Computed values

In2AuBaGe [I4mm], (100)-oriented surface, 7.0 Å film / PBEsol / calculated band gap: 0.00 eV